First-principles data

[PET-OMat-S (machine-learned potential)] TlVC2 in R3m: heat of formation = 0.98 eV/atom
[GGA-PBE] NdCo2GaSn in P4/nmm: heat of formation = -0.32 eV/atom
[TPSS] Zn10SSe8Te in Cm (remark: doubtful: it includes the strain energy of another functional's geometry): heat of formation = -0.64 eV/atom
[LDA] Na2CoNiO4 in P-3m1 (remark: doubtful: it includes the strain energy of another functional's geometry): heat of formation = -1.47 eV/atom
[r²SCAN] Cs2HgSe2 in Pbam (remark: doubtful: it includes the strain energy of another functional's geometry): heat of formation = -1.05 eV/atom
[revTPSS] Pb3CdSn2Te6 in Amm2 (remark: doubtful: it includes the strain energy of another functional's geometry): heat of formation = -0.33 eV/atom
[MACE-MPA-0 (machine-learned potential)] ordered In0.8Al0.2As in R3m: heat of formation = -0.27 eV/atom
[GGA-PBEsol] Sr2ZnOsO6 in Fm-3m: heat of formation = -1.99 eV/atom
[GGA-PBE] PbAl2ZrO6 in I-42m (remark: doubtful: it includes the strain energy of another functional's geometry): heat of formation = -2.55 eV/atom
[GGA-PBE] Fe2PtNi9 in P4/mmm: heat of formation = -0.08 eV/atom
[PET-OMat-S (machine-learned potential)] MnFePt in Cm (remark: doubtful): heat of formation = -0.02 eV/atom
[PBE+D3(BJ)] MoNbS2Se2 in P3m1: heat of formation = -0.91 eV/atom
[WC] Ir2Pt2GeSi in P3m1 (remark: doubtful: it includes the strain energy of another functional's geometry): heat of formation = -0.31 eV/atom
[GGA-PBE] HfTa2C2Si in P3m1: heat of formation = -0.60 eV/atom
[GGA-PBE] V4Al13Ge4 in F-43m: heat of formation = -0.16 eV/atom
[WC] copper gallium diselenide in P3m1 (remark: doubtful: it includes the strain energy of another functional's geometry): heat of formation = -0.32 eV/atom [experiment: CuGaSe2 (I-42d): formation enthalpy = -316.6 kJ/mol, or -0.8203 eV/atom]